DFT results

With r²SCAN, we obtain for InGa₂AlSb₄ [I4̄, No. 82] (+3% uniaxial strain along [110], other dimensions held) an E(ε) − E(0) of 7.912 meV/atom and a σ (uniaxial, tension positive) of 2.692 GPa.
With AM05, we obtain for Cu₂Sn₃ [P3̄m1, No. 164] a formation enthalpy of 0.1 eV/atom.
With SOGGA, we obtain for Cu₂Ge₃O₈ [C2/m, No. 12] (remark: not the ground state) a maximum site-projected spin moment of 0.610 Bohr magnetons.
With HSE, we obtain for Ca₄SeTe₃ [R3m, No. 160] a calculated minimum direct energy gap of 3.539 eV and a hole effective mass (harmonic mean over directions) of 1.672 m₀.
Calculations on ScTiCu4ZnAl [P4/mmm] with HSE (remark: doubtful: it includes the strain energy of another functional's geometry) yield a formation enthalpy of -0.3 eV/atom.
With r²SCAN, we obtain for Sr2HgO2Cl2 [C2/m] (+1% biaxial strain in the (001) plane, other dimensions held) an average nearest-neighbor distance ⟨d_NN⟩ of 2.445 Å.
Calculations on AlPbO₃ [P3̄1m, No. 162] with GGA-PBEsol yield a calculated minimum direct energy gap of 0.189 eV.
Calculations on CsBaSrO₆I [R3, No. 146] with HISS (remark: doubtful: it includes the strain energy of another functional's geometry) yield an excess enthalpy over a mechanical mixture of R3 CsSr₂O₆I and R3 CsBa₂O₆I of 4.193 meV/atom.
Calculations on Hf₂ZrAlC₄ [Pmmm, No. 47] with GGA-PBEsol yield a DOS near E_F (about ±0.2 eV) of 0.391 states/eV per atom, a shear modulus (VRH average) of 131.9 GPa, an E_VRH of 331.3 GPa, a ν_H of 0.256, a polycrystalline longitudinal sound velocity of 6.633 km/s and a polycrystalline transverse sound velocity of 3.797 km/s.
Calculations on MgCd2ZnSe4 [Cm] with HSE yield a formation enthalpy of -0.9 eV/atom.
With AM05, we obtain for Mg₇In [Fm3̄m, No. 225] a lowest zone-center optical phonon frequency (negative if imaginary) of 97.12 cm^-1.
With GGA-PBEsol, we obtain for CrHfWN₃ [P3m1, No. 156] a lowest zone-center optical phonon frequency (negative if imaginary) of 108.4 cm^-1.